Simulation summary

crystal, space group, case, method, remark, result
polar orthorhombic (Pca21) HfO2 with Sr on 3.12% of the cation sites and compensating vacancies on 1.56% of the O sites, -, "(111) film at -3% biaxial strain, one quasi-random Hf31SrO63 cell, uniform polarization reversal with oxygen crossing the cation planes, through Pbcm", r2SCAN+rVV10, this method missed its lab check; real films switch at far lower fields, intrinsic coercive field from the path's steepest slope (forward) 17.0 MV/cm; intrinsic coercive field from the path's steepest slope (backward) 20.7 MV/cm
isolated Al adatom on Al(111) with in-surface Zn at a concentration of 1/4 ML, -, -, RPBE, the same calculation in r2SCAN+rVV10 missed its lab check on metal adatoms; the added element's arrangement is assumed, adsorption energy from the free atom (negative if bound) -2.462 eV
H2(ads) → 2 H(ads) on Ru(10-15) covered with 5.9 C2H5 nm⁻², -, supercell area of 1.35 nm², harmonic transition-state theory on r2SCAN+rVV10//rev-vdW-DF2, "the same calculation in rev-vdW-DF2 missed its lab check on clean surfaces' barriers; the layer rearranges into a lower form than its reference; it may split as it lands; the barrier may be too high, as the path starts above the reactants' lowest state; counts from the reactant's rearranged layer; the top may be too high, as its layer is in a higher form than the reactant's; the search may have missed a lower arrangement of the layer", log10 of the forward rate constant in s⁻¹ (200 °C) 6.7; log10 of the forward rate constant in s⁻¹ (300 °C) 7.8; log10 of the forward rate constant in s⁻¹ (400 °C) 8.6
single Ru adatom on the W(110) surface whose outermost layer is one-quarter Ta, -, -, transition-state theory on PBEsol with r2SCAN+rVV10's prefactor, not checked against measurements; the added element's arrangement is assumed, rate per path of hopping in the easiest direction (25 °C) 1.7e-08 s⁻¹; rate per path of hopping in the easiest direction (100 °C) 0.00018 s⁻¹; rate per path of hopping in the easiest direction (250 °C) 7.4 s⁻¹; rate per path of hopping in the easiest direction (400 °C) 2600 s⁻¹
the gas-phase dissociative electron attachment e⁻ + Ti(NMe2)4 → Ti(NMe2)3⁻ + NMe2, -, -, ωB97M-V//ωB97X-D3(BJ), not checked against measurements; a ground state's spin is unsure, thermochemical threshold energy at 0 K 3.22 eV
4H-SiC, P63mc, "V on Si's site, 4H polytype, quasi-cubic (k) Si site, charge -1, 2 unpaired electrons", HSE06, "from a small supercell, whose images affect the defect strongly", distance from V to C (the 3 nearest C) 2.00 Å; stretching force constant between V and C (the 3 nearest C) 10.7 eV/Å²; distance from V to C (the 4th nearest C) 2.05 Å; stretching force constant between V and C (the 4th nearest C) 8.7 eV/Å²
an adlayer of CO on Mo/N-terminated β-Mo2N(001), -, 1.08 nm² cell, rev-vdW-DF2, "not checked against measurements; a forced packing, past saturation", mean adsorption energy per adsorbate (negative if bound) (15.7 per nm²) -0.97 eV
InGaZnO4, P2/m, "N on O's site next to a vacancy of O, with its cations ordered, on the O site with 2 Ga + 2 Zn neighbours at a mean 2.03 Å and the O site with 3 In + 1 Zn neighbours at a mean 2.12 Å, net spin 0 μB at charge +3 and 1 μB at charge +2", HISS, "one charge is never the lowest (negative U); a lower electronic state was found; the pair isn't bound at some charges; one vibration describes it poorly; from an extrapolated curve; such barriers missed their lab check, and real ones can be far lower", classical capture barrier from the configuration-coordinate curves (electron capture at charge +3) 0.80 eV
gaseous Mo(NH2)3⁻, -, "triplet, anion of: triamidomolybdenum", ωB97X-D3(BJ), -, zero-point energy 1.970 eV
gas-phase dissociative ionization e⁻ + AlCl2(OMe) → AlCl(OMe)⁺ + Cl + 2 e⁻, -, -, B2GP-PLYP-D3(BJ)//ωB97X-D3(BJ), not checked against measurements, thermochemical threshold energy at 0 K 12.24 eV
gas-phase fragmentation of Si(O)H(OH) into separated Si(O)H⁺ (isomerized) and OH⁻ ions by inelastic electron scattering, -, -, CCSD(T)//ωB97X-D3(BJ), not checked against measurements, thermochemical threshold energy at 0 K 9.93 eV
gas-phase dissociative electron attachment e⁻ + 1-C4F8 → CF2CFCF2CF2 + F⁻, -, parent molecule: octafluoro-1-butene, ωB97M-V//ωB97X-D3(BJ), not checked against measurements, thermochemical threshold energy at 0 K 2.04 eV
the gas-phase reaction NbCl5(NCMe) → NbCl5 + MeCN, -, NCMe: acetonitrile, ωB97M-V//PBE0-D3(BJ), not checked against measurements, bond dissociation enthalpy at 298 K 69.4 kJ/mol; Gibbs energy of reaction at 298 K and 1 bar 31 kJ/mol; Gibbs energy of reaction at 500 K and 1 bar 2 kJ/mol; Gibbs energy of reaction at 700 K and 1 bar -25 kJ/mol
gaseous InCl3(NMe3)⁻, -, "doublet, anion of: trichloro(trimethylamine)indium", ωB97X-D3(BJ), -, zero-point energy 3.443 eV
isolated system of one neutral krypton atom and one neutral lanthanum atom, -, "energy: CM frame, scattering: classical, potential: repulsive part, state: lowest found", scalar-relativistic r2SCAN, not checked against measurements, momentum-transfer cross section (at 100 eV) 5.83 Å²; momentum-transfer cross section (at 300 eV) 3.50 Å²; momentum-transfer cross section (at 1000 eV) 1.85 Å²; momentum-transfer cross section (at 3000 eV) 0.981 Å²
BH2N(C(CH3)(NCH3))(CH3)* → Me-amd* + BH2* on the Cu(111) surface, -, "Me-amd: N,N'-dimethylacetamidinate", rev-vdW-DF2, -, B-N distance in the transition state (breaking bond) 2.72 Å; magnitude of the transition state's imaginary frequency (rigid slab) 143 cm-1; net Bader charge on the adsorbate in the transition state -0.60 e; zero-point correction to the forward barrier -0.10 eV
MFM capacitor of tetragonal (P4mm) PbTiO3 (001) with its Rh-terminated RhAl(001) top and bottom electrodes shorted, -, "ferroelectric thickness 17 cation layers, TiO2 terminal planes, CsCl-structure RhAl contacts strained to match the film, ideally abrupt interfaces, one domain", PBEsol on r2SCAN+rVV10 geometries, "the same calculation in r2SCAN+rVV10 missed its lab check; the electrode is strained by up to 7.8%; carriers spilled into the film in r2SCAN+rVV10, so barriers and fields reflect a pinned band edge, not the interface; includes any change in the interface's bonding", change in the electron barrier on polarization switching (pointing away from the electrode minus toward it) 0.95 eV
diamond cubic Si, -, "interstitial Sc, charge +2, spin 1/2, about C3v symmetry, nucleus: Si with 4 Si at 2.35 to 2.47 Å and 1 Sc at 2.77 Å, 2.77 Å from the atom with the most spin, mean of 3 alike", HSE06, the isotropic part lacks core polarization, isotropic ²⁹Si hyperfine coupling a 6.77 MHz; axial ²⁹Si hyperfine coupling b (A∥ = a + 2b) -1.09 MHz
alpha-GaN, -, "Au atom occupying a Ga lattice site, spin state with total moment 1 μB for defect charge -1 and 0 μB for defect charge -2", HSE06, -, transition level above valence band (-1/-2) 2.21 eV; transition level below conduction band (-1/-2) 1.00 eV
an isolated pair of neutral Li and Ba atoms, -, "lowest electronic state found, spin-unrestricted", scalar-relativistic r2SCAN, -, net number of unpaired spins (0.35 Å apart) 3; net number of unpaired spins (0.4 Å apart) 3; net number of unpaired spins (0.45 Å apart) 1; net number of unpaired spins (0.5 Å apart) 3; net number of unpaired spins (0.6 Å apart) 3; net number of unpaired spins (0.7 Å apart) 3
wurtzite InN, "P63mc, #186", Al atom occupying an In lattice site, DD-RSH-CAM, this method missed its lab check, only stable charge 0.00 e
an isolated pair of neutral Co and Y atoms, -, "lowest electronic state found, relative to the separate atoms", scalar-relativistic ωB97M-V, not checked against measurements, interaction energy (1.2 Å apart) 34.04 eV; interaction energy (1.3 Å apart) 19.22 eV; interaction energy (1.4 Å apart) 10.26 eV; interaction energy (1.5 Å apart) 5.002 eV; interaction energy (1.6 Å apart) 2.051 eV; interaction energy (1.8 Å apart) -0.208 eV
gaseous Zr(NHMe)4, -, name: tetrakis(methylamido)zirconium, binary-encounter-Bethe (BEB) theory on Hartree-Fock orbitals with an ωB97M-V threshold, not checked against measurements; Hartree-Fock's electronic state may differ from DFT's, "electron-impact ionization rate coefficient (Maxwellian electrons, kT = 2 eV) 1.1e-15 m³/s; electron-impact ionization rate coefficient (Maxwellian electrons, kT = 3 eV) 6.9e-15 m³/s; electron-impact ionization rate coefficient (Maxwellian electrons, kT = 5 eV) 3.8e-14 m³/s; electron-impact ionization rate coefficient (Maxwellian electrons, kT = 10 eV) 1.8e-13 m³/s"
gaseous TiCp(NMe2)⁺, -, "rearranged, cation of: (cyclopentadienyl)(dimethylamido)titanium", ωB97M-V//ωB97X-D3(BJ), -, ground-state spin multiplicity 2
gas-phase reaction Hf(CH3O)3Cp + cyclo[NHSiH2NHSiH2] → Hf(cyclo[NSiH2NHSiH2])(CH3O)2Cp + CH3OH, -, second reactant: a molecular model of a silazane ring of two Si; surface modeled: silicon nitride, ωB97M-V//ωB97X-D3(BJ), -, Eckart tunneling factor at the highest transition state (100 °C) 1.1; Eckart tunneling factor at the highest transition state (200 °C) 1.1; Eckart tunneling factor at the highest transition state (300 °C) 1.1; Eckart tunneling factor at the highest transition state (400 °C) 1
elementary step SiH3Cl* + * → SiH2Cl* + H* on Mo(110), -, -, optB88-vdW//rev-vdW-DF2, not checked against measurements, reaction energy (each species adsorbed separately) -0.39 eV
gaseous CCl, -, name: chloromethylidyne radical, ωB97M-V//ωB97X-D3(BJ), -, adiabatic ionization energy 8.79 eV; adiabatic electron affinity 1.16 eV
MnF2(OH)(H2O)⁻ (aq), -, "distorted tetrahedral, sextet", B3LYP-D4/C-PCM with no outer waters, -, highest harmonic wavenumber 3828 cm-1
gaseous Mg(NCO)2, -, name: bis(isocyanato)magnesium, binary-encounter-Bethe (BEB) theory on Hartree-Fock orbitals with an ωB97M-V threshold, not checked against measurements, total electron-impact ionization cross section at 100 eV 10.8 Å²; total electron-impact ionization cross section at 200 eV 9.00 Å²; total electron-impact ionization cross section at 500 eV 5.51 Å²; total electron-impact ionization cross section at 1000 eV 3.40 Å²
amorphous Si4O5N2, -, "one Ne atom, at one cell's lowest site, centred 2.85 Å from the nearest atom of the undisturbed glass, closest contact Ne to O 2.87 Å", r2SCAN+rVV10, not checked against measurements; a learned potential made the glass, "solution energy (from the free gas, negative if bound) -0.16 eV; zero-point correction to the solution energy 0.01 eV"
dissociative electron capture by gaseous BCl3(OH2) to form atomic chlorine and BCl2(OH2)⁻ (a loose cluster of fragments), -, -, r2SCAN-D4//ωB97X-D3(BJ), not checked against measurements, thermochemical threshold energy at 0 K 3.44 eV
C, "Fd-3m, #227", "interstitial-type Frank partial dislocation, Burgers vector 1/3⟨111⟩, line along ⟨110⟩, fault plane (111), core structure: 5/7 ring, with every atom fourfold, dipole array with cores 13 Å apart", r²SCAN, not checked against measurements, smallest bond angle (at the core) 94 degrees; largest bond angle (at the core) 130 degrees; lowest change in an atom's Voronoi volume from the bulk (at the core) -14.4 %; highest change in an atom's Voronoi volume from the bulk (at the core) 18.4 %